First-principles data

- (100)-oriented Si0.5Ge0.5 with a bare surface (tilted dimers, p(2×2) superstructure), surface Si atom (bonded to Si and 2 Ge, and to O of the adsorbate; 0.5 Å below the adsorbate-free surface's top heavy atom) beside intact adsorbed O3, at a coverage of 0.82/nm²: PBEsol ΔSCF on r2SCAN+rVV10 geometries (remark: one random arrangement of the alloy; at best metastable, as a reacted form is lower) BE(Si 2p3/2) relative to E_vac of the surface prior to adsorption (single-line experimental calibration) 104.63 eV, ΔBE(Si 2p3/2) vs. the substrate peak 0.34 eV